First-principles data

| compound | symmetry | system | method | remark | result |
|---|---|---|---|---|---|
| Cl$_{2}$HgNO$_{3}$Tl | P6$_{3}$/mmc | - | PBEsol | doubtful | orientationally averaged effective hole mass (harmonic average) 8.629 m₀ |
| C$_{30}$H$_{20}$ | P-1 | at 1 GPa | HISS | doubtful | orientationally averaged effective hole mass (harmonic average) 5.722 m₀ |
| Ne | Im-3m | +1% biaxial strain in the (001) plane | rVV10 | doubtful: two programs disagree under rVV10 | orientationally averaged effective hole mass (harmonic average) 4.769 m₀ |
| Br$_{2}$Pb$_{2}$Se | R-3m | -3.6% uniaxial strain along [1-100], other dimensions held | LDA | - | orientationally averaged effective hole mass (harmonic average) 0.419 m₀ |
| AgAuLa$_{2}$O$_{4}$ | P-1 | +2% uniaxial strain along [010], other dimensions held | r2SCAN-L | doubtful | orientationally averaged effective hole mass (harmonic average) 0.916 m₀ |
| MgN$_{2}$W | P6$_{3}$/mmc | +1% biaxial strain in the (0001) plane | mBJ | - | orientationally averaged effective hole mass (harmonic average) 0.397 m₀ |
| copper(II) titanate | P-1 | - | r2SCAN | doubtful | orientationally averaged effective hole mass (harmonic average) 1.974 m₀ |
| AgNa2Cl3 | P-3m1 | - | PBEsol | - | orientationally averaged effective hole mass (harmonic average) 1.669 m₀; VRH shear modulus G 12.14 GPa; aggregate Young's modulus Y (VRH) 32.49 GPa; elastic tensor component C$_{11}$ 50.66 GPa; elastic tensor component C$_{12}$ 25.52 GPa |